Calculated properties

Calculations on the Si_Fe (q = 0) defect in MnFeSi2 in P4/mmm (32-atom cell, chemical potentials of the pure elements) with rSCAN (remark: doubtful: it includes the strain energy of another functional's geometry) yield a formation enthalpy of 2.26 eV.
With SevenNet-0+D3(BJ) (machine-learned potential), we obtain for the V_S (q = 0) defect (2-fold site) in In2Ga3P3S3 in Pm (33-atom cell, chemical potentials of the pure elements) a formation enthalpy of 1.02 eV.
With r2SCAN+SOC, we obtain for the V_C (q = 0) defect (next to 3 Hf and 3 Ti) in TiHf2C2N in P3m1 (24-atom cell, chemical potentials of the pure elements) a formation enthalpy of 1.86 eV.
With mBEEF, we obtain for the V_O (q = 0) defect (next to 1 Ir and 2 Sc) in Sc2IrCrO8 in Cmmm (24-atom cell, chemical potentials of the pure elements) (remark: doubtful: it includes the strain energy of another functional's geometry) a formation enthalpy of 3.13 eV.
With r2SCAN+rVV10, we obtain for the Ti_In (q = 0) defect in Y3In3TiS8 in R-3m (30-atom cell, chemical potentials of the pure elements) a formation enthalpy of -0.22 eV.
Calculations on a neutral O interstitial in ScRh3C in Pm-3m (35-atom cell, from the pure elements) with DFT-PBEsol yield a formation enthalpy of -1.14 eV.
Calculations on the V_Ti (q = 0) defect (site 1 of 3) in Ti5N2 in P-1 (supercell of 28 atoms, under nitrogen-rich conditions) with DFT (LDA) (remark: doubtful: it includes the strain energy of another functional's geometry) yield a formation enthalpy of 2.21 eV.
Calculations on the V_Zn (q = 0) defect (site 1 of 3) in LaZn4 in Cmcm (supercell of 30 atoms, under zinc-rich conditions) with DFT-PBEsol yield a formation enthalpy of 1.30 eV.
Calculations on a neutral Hg interstitial in HgSe in Pnma (32-atom cell, Hg-rich) with PET-OMat-S+D3(BJ) (machine-learned potential) yield a formation enthalpy of 0.99 eV.
With DFT-r2SCAN, we obtain for the Nb_Ga (q = 0) defect in Nb3Ru4Ga in R-3m (32-atom cell, chemical potentials of the pure elements) a formation enthalpy of 1.49 eV.
Calculations on the V_B (q = 0) defect in AlB3N4 in P-43m (32-atom cell, chemical potentials of the pure elements) with N12 yield a formation enthalpy of 6.83 eV.
With DFT-HSE06, we obtain for the N_i (q = 0) defect in TaWMo2 in Imm2 (36-atom cell, chemical potentials of the pure elements) (remark: doubtful: it includes the strain energy of another functional's geometry) a formation enthalpy of -0.09 eV.
Calculations on the Hg_Cd (q = 0) defect (site 1 of 2) in ordered Cd0.8Hg0.2Te in I-4m2 (30-atom cell, chemical potentials of the pure elements) with DFT-PBEsol yield a formation enthalpy of 0.49 eV.
With DFT-PBEsol, we obtain for a neutral Y interstitial in YRhPt2 in P4/mmm (32-atom cell, from the pure elements) (remark: doubtful: the cell, or its vacuum, may be too small for this result) a formation enthalpy of 2.58 eV.
With DFT-r2SCAN, we obtain for the V_Se (q = 0) defect in a sheet of Hf2SnSe6 (36-atom cell, chemical potentials of the pure elements) a formation enthalpy of 1.42 eV.
Calculations on the V_Ta (q = 0) defect in TaW2Mo in Fm-3m (32-atom cell, chemical potentials of the pure elements) with SevenNet-l3i5 (machine-learned potential) yield a formation enthalpy of 3.10 eV.
Calculations on the Pd_Ag (q = 0) defect in ScPd2Ag in P4/mmm (32-atom cell, chemical potentials of the pure elements) with SevenNet-0 (machine-learned potential) yield a formation enthalpy of -0.67 eV.
Calculations on a neutral In vacancy in Pd2InO4 in I41/a (28-atom cell, from the pure elements) with DFT-r2SCAN yield a formation enthalpy of 8.07 eV.
With r2SCAN+D3(BJ), we obtain for the V_Zr (q = 0) defect in ZrTeSe4 in C2/m (36-atom cell, chemical potentials of the pure elements) (remark: doubtful: the cell, or its vacuum, may be too small for this result) a formation enthalpy of 6.85 eV.
With DFT-HSE06, we obtain for the Cd_Yb (q = 0) defect (14-fold site) in Yb5Cu2Cd in I4/mcm (32-atom cell, chemical potentials of the pure elements) (remark: doubtful: it includes the strain energy of another functional's geometry) a formation enthalpy of -0.44 eV.
Calculations on the V_Pd (q = 0) defect (next to 2 As and 2 Ge) in La2Pd4Ge3As in P4mm (30-atom cell, chemical potentials of the pure elements) with SevenNet-0 (machine-learned potential) yield a formation enthalpy of 0.99 eV.
Calculations on the O_i (q = 0) defect in Ba2TiRuO6 in I4/mmm (30-atom cell, chemical potentials of the pure elements) with MACE-MPA-0 (machine-learned potential) yield a formation enthalpy of 1.85 eV.
Calculations on the V_Pd (q = 0) defect in Zr6PdIn in Pm-3 (32-atom cell, chemical potentials of the pure elements) with DFT-HSE06 (remark: doubtful: it includes the strain energy of another functional's geometry) yield a formation enthalpy of 4.39 eV.
Calculations on a neutral Hf vacancy (site 4 of 4) in Hf8CN7 in P2/m (32-atom cell, from the pure elements) with DFT-HSE06 (remark: doubtful: it includes the strain energy of another functional's geometry) yield a formation enthalpy of 4.73 eV.